{"compound": "FeRu4Al3 intermetallic", "space_group": "P4/mmm, No. 123", "method": "r²SCAN", "G-modulus [GPa]": 121, "tensile modulus [GPa]": 308}
{"compound": "YIF8", "space_group": "P21", "method": "r2SCAN+rVV10", "atomic volume [Å^3/atom]": 15.2}